First-principles data

[r²SCAN] orthorhombic MnFeRhGe (Pmn21, #31): elastic constant (C44) = 98.1 GPa, elastic constant (C55) = 105 GPa, elastic constant (C66) = 41.6 GPa
[r²SCAN+rVV10] triclinic C10H10CaO8S2 (P-1, #2): elastic constant (C44) = 12.0 GPa, elastic constant (C55) = 2.6 GPa, elastic constant (C66) = 5.4 GPa, elastic constant (C14) = 0.2 GPa, elastic constant (C15) = -0.5 GPa, elastic constant (C16) = -0.4 GPa